elementary step Mo(NH)F* → Mo(NH)* + F* on β-Mo2N(001) (Mo/N termination); harmonic transition-state theory on RPBE//rev-vdW-DF2 (remark: the program warned about an electronic state); log10 of the backward rate constant in s⁻¹ (300 °C, per site at unit coverages) 9.5
HCl(a) → Cl(a) + H(a) on the Mo(110) surface predosed with nitrogen to a coverage of 8.0 atoms/nm², 1.12 nm² cell; harmonic transition-state theory on rev-vdW-DF2 (remark: this method missed its lab check on clean surfaces' barriers); log10 of the backward rate constant in s⁻¹ (300 °C, per site at unit coverages) -0.9
CH2OH(a) → CHOH(a) + H(a) on the Si-terminated (112) face of the tetragonal polymorph of MoSi2; harmonic transition-state theory on rev-vdW-DF2 (remark: this method missed its lab check on barriers; the surface itself rearranges; the barrier may be too low, as DFT didn't follow the whole path); log10 of the backward rate constant in s⁻¹ (300 °C, per site at unit coverages) 2.8
the reaction cyclo[CH(SiI3)CHCHCHCH]* → (Cp)* + SiI3* on Sc/Si-terminated ScSi(010) (axes c < a < b); harmonic transition-state theory on RPBE//rev-vdW-DF2 (remark: the program warned about an electronic state; it probably has a faster way to split; only an estimate, as no saddle converged; a reactant or product has no intact minimum); log10 of the backward rate constant in s⁻¹ (300 °C, per site at unit coverages) -15.3
the reaction CH3C(CH3)N* → CH3C(CH2)N* + H* on Si-terminated TaSi2(10-12); harmonic transition-state theory on optB88-vdW//rev-vdW-DF2 (remark: the same calculation in rev-vdW-DF2 missed its lab check on barriers; the surface itself rearranges); log10 of the backward rate constant in s⁻¹ (300 °C, per site at unit coverages) 3.8
CNH* → CN* + H* on Al/Sc-terminated Al3Sc(111); harmonic transition-state theory on optB88-vdW//rev-vdW-DF2 (remark: the same calculation in rev-vdW-DF2 missed its lab check on barriers; the surface itself rearranges); log10 of the backward rate constant in s⁻¹ (300 °C, per site at unit coverages) 0.2
H loss from Si3H8* to give SiH3SiHSiH3* and H* on Si-terminated C49-TiSi2(021) (a axis shortest, b axis longest); harmonic transition-state theory on optB88-vdW//rev-vdW-DF2 (remark: the same calculation in rev-vdW-DF2 missed its lab check on barriers; further bonds break past the saddle); log10 of the backward rate constant in s⁻¹ (300 °C, per site at unit coverages) 4.8; log10 of the reaction probability per collision from the gas (300 °C) 0.0
dissociation of adsorbed AlBrI3 into AlI3* and Br* on Al-terminated Al3Ta(110); harmonic transition-state theory on r2SCAN+rVV10//rev-vdW-DF2 (remark: the same calculation in rev-vdW-DF2 missed its lab check on barriers); log10 of the backward rate constant in s⁻¹ (300 °C, per site at unit coverages) 5.1